Simulation summary

| compound | symmetry | system | functional | remark | result |
|---|---|---|---|---|---|
| AlO4ScZn | R3m, #160 | (11-20) surface plane, t_film = 4.8 Å | PBE | doubtful: it includes the strain energy of another functional's geometry | γ_surf 1.4 J/m2 |
| Ga6Al5InAs3Sb9 | Cm | - | PET-OMat-S (machine-learned potential) | - | longitudinal sound velocity vl (polycrystalline) 4.266 km/s; transverse elastic wave velocity in the polycrystal 2.468 km/s; Debye temperature from elastic wave velocities 265.8 K |
| cubic BaCl2 | Fm-3m | (111) surface, 17.1 Å film | r²SCAN | - | electron affinity 1.3 eV |
| YTlGe | Cmcm | (010) surface, 20.7 Å film | PBEsol | - | work function φ 3.5 eV |